| Crystal | Symmetry | lab value | Theory | Remark | ΔHf [eV atom⁻¹] |
|---|---|---|---|---|---|
| cubic La3GaC | Pm-3m | - | HSE06 | - | -0.3 |
| tetragonal Na2TeO4 | I4/mmm | Na2TeO4 (phase not stated): formation enthalpy -313 kcal/mol (298 K) | r²SCAN+rVV10 | doubtful: it includes the strain energy of another functional's geometry | -1.6 |